Simulation summary

At the harmonic transition-state theory on rev-vdW-DF2 level, the reaction RuCl2(CO)3* → RuCl2(CO)2* + CO* on Ru(0001) precovered with 9.8 H per nm² (1.02 nm² cell) (remark: this method missed its lab check on clean surfaces' barriers; may be too fast, as any rise to the separated fragments isn't counted) shows a log10 of the forward rate constant in s⁻¹ at 200 °C of 11.2, a log10 of the forward rate constant in s⁻¹ at 300 °C of 11.5, a log10 of the forward rate constant in s⁻¹ at 400 °C of 11.6 and a log10 of the unblocked reaction probability per gas-surface encounter at 300 °C (no blocking by the layer) of 0.0.
According to harmonic transition-state theory on RPBE//rev-vdW-DF2, the reaction Nb(CH3)Cl2* → NbCl2* + CH3* on Si-terminated NbSi2(10-12) (remark: the surface itself rearranges) has a log10 of the forward rate constant in s⁻¹ at 200 °C of 7.5, a log10 of the forward rate constant in s⁻¹ at 300 °C of 8.5, a log10 of the forward rate constant in s⁻¹ at 400 °C of 9.2 and a log10 of the reverse rate constant in s⁻¹ at 300 °C, per site at unit coverages of 8.3.
At the harmonic transition-state theory on optB88-vdW//rev-vdW-DF2 level, the reaction CH3C(O)O* → CH2C(O)O* + H* on Mo(111) (remark: the same calculation in rev-vdW-DF2 missed its lab check on barriers) shows a log10 of the forward rate constant in s⁻¹ at 200 °C of 3.9, a log10 of the forward rate constant in s⁻¹ at 300 °C of 5.3, a log10 of the forward rate constant in s⁻¹ at 400 °C of 6.3 and a log10 of the reverse rate constant in s⁻¹ at 300 °C, per site at unit coverages of 2.4.
At the harmonic transition-state theory on RPBE//rev-vdW-DF2 level, scission of PF<sub>3</sub>* into PF<sub>2</sub>* and F* on the (011) face of IrSi terminated by Si (axes b < a < c) shows a log10 of the forward rate constant in s⁻¹ at 200 °C of 7.2, a log10 of the forward rate constant in s⁻¹ at 300 °C of 8.0, a log10 of the forward rate constant in s⁻¹ at 400 °C of 8.6, a log10 of the reverse rate constant in s⁻¹ at 300 °C, per site at unit coverages of -2.1 and a log10 γ at 300 °C, γ = reaction probability per gas-surface collision of -3.2.
At the harmonic transition-state theory on r²SCAN+rVV10//rev-vdW-DF2 level, the reaction MoH* → Mo* + H* on Si-terminated Mo3Si(110) (remark: the same calculation in rev-vdW-DF2 missed its lab check on barriers) shows a log10 of the forward rate constant in s⁻¹ at 200 °C of 8.1, a log10 of the forward rate constant in s⁻¹ at 300 °C of 9.1, a log10 of the forward rate constant in s⁻¹ at 400 °C of 9.7 and a log10 of the reverse rate constant in s⁻¹ at 300 °C, per site at unit coverages of 11.9.
According to harmonic transition-state theory on rev-vdW-DF2, N<sub>2</sub>H<sub>4</sub>(ads) → NH<sub>2</sub>NH(ads) + H(ads) on the Cu(111) surface (remark: this method missed its lab check on barriers) has a log10 of the forward rate constant in s⁻¹ at 200 °C of 0.7, a log10 of the forward rate constant in s⁻¹ at 300 °C of 2.7, a log10 of the forward rate constant in s⁻¹ at 400 °C of 4.1, a log10 of the reverse rate constant in s⁻¹ at 300 °C, per site at unit coverages of 3.8 and a log10 γ at 300 °C, γ = reaction probability per gas-surface collision of -6.6.
According to harmonic transition-state theory on RPBE//rev-vdW-DF2, the reaction BOC(CH3)(CHC(CH3)(O))* → acac* + B* on Rh(111) (acac: acetylacetonate) (remark: a much lower path may exist) has a log10 of the forward rate constant in s⁻¹ at 200 °C of -4.1, a log10 of the forward rate constant in s⁻¹ at 300 °C of -1.1, a log10 of the forward rate constant in s⁻¹ at 400 °C of 1.0 and a log10 of the reverse rate constant in s⁻¹ at 300 °C, per site at unit coverages of 7.8.
According to harmonic transition-state theory on rev-vdW-DF2, cyclo[CH(SiCl)CHCHCHCH]_ads → cyclo[CH(Si)CHCHCHCH]_ads + Cl_ads at the Co/Si-terminated CoSi(100) surface (remark: this method missed its lab check on barriers; the saddle has no imaginary mode on a rigid slab; the saddle is mainly another motion than the bond's breaking) has a log10 of the forward rate constant in s⁻¹ at 200 °C of 7.6, a log10 of the forward rate constant in s⁻¹ at 300 °C of 8.5, a log10 of the forward rate constant in s⁻¹ at 400 °C of 9.2 and a log10 of the reverse rate constant in s⁻¹ at 300 °C, per site at unit coverages of 11.3.